Rh2B, (001) film, about 8 Å thick by vdW-DF3-opt2 → calculated band-gap energy 0.00 eV
InZn2La2 (1 0 0) surface (P4/mbm, tetragonal), d_slab = 10.8 Å by r²SCAN+SOC → calculated band-gap energy 0.00 eV
VMgO3 (0 1 0) surface (Cmcm, orthorhombic), d_slab = 5.1 Å by r²SCAN+rVV10 → calculated band-gap energy 1.74 eV
Sc5SiS4 (I4/m), (110) surface, 11.6 Å film by HSE06 hybrid DFT → calculated band-gap energy 0.00 eV
BiFr2F6, thin (10-11)-oriented layer, ~8 Å thick, indexed on the ordered crystal's axes by HSE06 hybrid DFT → calculated band-gap energy 0.00 eV
AlRe8Ti2Zr (P3m1, trigonal) by HSE06 hybrid DFT → calculated band-gap energy 0.00 eV
Cd3Se2Te (0 1 0) surface (Imm2, orthorhombic), d_slab = 19.8 Å by vdW-DF-cx → calculated band-gap energy 0.74 eV
Au2Sr2PAs (11-20) surface (P-6m2, hexagonal), d_slab = 11.0 Å by HSE06 hybrid DFT → calculated band-gap energy 0.45 eV
NiSrGe3 (1 0 0) surface (I4mm, tetragonal), d_slab = 4.3 Å by rev-vdW-DF2 → calculated band-gap energy 0.00 eV
AlCu4Ti (Cmmm, orthorhombic) by OFR2 → calculated band-gap energy 0.00 eV
Zn2AuMg (1 0 0) surface (I-4m2, tetragonal), d_slab = 6.1 Å by HSE06 hybrid DFT → calculated band-gap energy 0.00 eV
Al2NiIr2Ru3 (1 1 0) surface (P4/mmm, tetragonal), d_slab = 3.9 Å by r²SCAN+rVV10 → calculated band-gap energy 0.00 eV
BaCaAs2 (P-6m2), (11-20) surface, 11.8 Å film by HSE06 hybrid DFT → calculated band-gap energy 0.25 eV
K5CsH4F2 (C2/m, monoclinic) by HSE06 hybrid DFT → calculated band-gap energy 4.53 eV
AlGaSc4N2 (11-20) surface (P-6m2, hexagonal), d_slab = 6.4 Å by HSE06 hybrid DFT → calculated band-gap energy 0.00 eV
WTa2ZrC4 (R3m, rhombohedral) by OFR2 → calculated band-gap energy 0.00 eV
Co4Se4BrCl3 (P1, triclinic) by SCAN+rVV10 → calculated band-gap energy 1.35 eV
Au2Rb4O (0 1 0) surface (C2/m, monoclinic), d_slab = 10.8 Å by HISS+SOC → calculated band-gap energy 1.68 eV
AuBa2N2 (0 1 0) surface (C2/c, monoclinic), d_slab = 4.3 Å by HSE06 hybrid DFT → calculated band-gap energy 0.18 eV
SrBaNaO6I (F-43m, cubic) by HSE06 hybrid DFT → calculated band-gap energy 3.62 eV
Al3Ga2As4Sb (Imm2, orthorhombic) by HSE06 hybrid DFT → calculated band-gap energy 1.51 eV
Pt4Co2Mn3Fe (Amm2, orthorhombic) by DFT (PBEsol) (remark: not the ground state) → calculated band-gap energy 0.00 eV
ordered Hg0.25Mg0.75Te (Cm, monoclinic) by HLE16 → calculated band-gap energy 1.36 eV
ZnNaK2F6, thin (110)-oriented layer, film thickness ~9 Å by HSE06 hybrid DFT → calculated band-gap energy 0.00 eV